According to HSE06 hybrid DFT, Sb_Sn point defect in unsupported puckered 2D SnS (remark: such sites, shapes and spins missed their lab check) has a net spin moment (charge -1) of 0.0 μB, a distance from the Sb atom to its nearest neighbour, S (charge -1) of 2.46 Å, a Bader charge of the Sb atom (charge -1) of 0.63 e, a net spin moment (charge -2) of 1 μB, a distance from the Sb atom to its nearest neighbour, S (charge -2) of 2.45 Å and a Bader charge of the Sb atom (charge -2) of 0.25 e. At the HSE06 hybrid DFT level, substitutional defect Sb_S in an unsupported 2H-MoS₂ sheet one monolayer thick (remark: such sites, shapes and spins missed their lab check) shows a net spin moment (charge +1) of 2 μB, a distance from the Sb atom to its nearest neighbour, Mo (charge +1) of 2.83 Å, a Bader charge of the Sb atom (charge +1) of 0.39 e, a net spin moment (charge 0) of 1 μB, a distance from the Sb atom to its nearest neighbour, Mo (charge 0) of 2.75 Å and a Bader charge of the Sb atom (charge 0) of 0.25 e. At the HSE06 hybrid DFT level, an N vacancy near the Si₃N₄/polar-GaN interfaces (interface 1 between GaN (Ga face, (0001)) and amorphous Si₃N₄, 1.5 Å into the Si₃N₄, mixed site with 1 Ga and 2 Si neighbours) (remark: one site in one model; the defect moves or rebonds away from this site) shows a net spin moment (charge state +1) of 0.00 μB and a shortest distance across the vacancy, Si-Si (charge state +1) of 2.46 Å. At the HSE06 hybrid DFT level, a Si dangling bond (backed by two N and one O) with added NH2 near the interface of Si4O5N2 on Si(001) (1.9 Å into the a-Si₄O₅N₂ from interface 1) (remark: one site in one model) shows a net spin moment (charge state 0) of 0.00 μB. At the HSE06 hybrid DFT level, missing O atom with 2 H atoms added, near the boundary of amorphous Al₂O₃ on amorphous SiO₂ (0.6 Å into the a-Al₂O₃ from interface 1) (remark: one site in one model; the passivant doesn't stay bonded at the defect; its depth differs with its charge) shows a net spin moment (charge state +4) of 0.00 μB. At the HSE06 hybrid DFT level, oxygen-vacancy–hydrogen complex near the amorphous SiO₂/amorphous InGaZnO₄ interface (model no. 2) (0.5 Å into the a-SiO₂ from interface 2) (remark: one site in one model; the passivant doesn't stay bonded at the defect; its depth differs with its charge) shows a net spin moment (charge state +3) of 0.00 μB, a length of the H atom's shortest bond, to O (charge state +3) of 0.961 Å and an intrinsic atomic orbital (IAO) charge of the H atom (charge state +3) of 0.40 e. At the HSE06 hybrid DFT level, substitutional defect Ti_W in an unsupported 2H-WS₂ sheet one monolayer thick (remark: the spin is unsure; such sites, shapes and spins missed their lab check) shows a net spin moment (charge +1) of 1 μB. At the HSE06 hybrid DFT level, an O-vacancy defect near the Hf₀.₅Zr₀.₅O₂(100) (orthorhombic)/Al₂O₃ (amorphous) interface (a-Al₂O₃ side, 0.0 Å from interface 1, local coordination 2 Al + 1 Hf + 1 Zr) (remark: one site in one model) shows a net spin moment (charge state 0) of 0.00 μB and a shortest distance across the vacancy, Al-Al (charge state 0) of 2.91 Å.